Q: What does MACE-MPA-0 (machine-learned potential) give for Ga3AlN2As2 (Cmm2) (+2% biaxial strain in the (001) plane) (remark: doubtful: it relaxed to a cell whose proportions differ from the given one's by over 8%)?
A: The volume is 16.9 Å³ per atom.

Task: estimate the MACE-MPA-0 (machine-learned potential) result for HfZr<sub>4</sub>WN<sub>6</sub> (Pm, monoclinic) (remark: without LO-TO splitting).
Answer: top optical phonon 511 cm⁻¹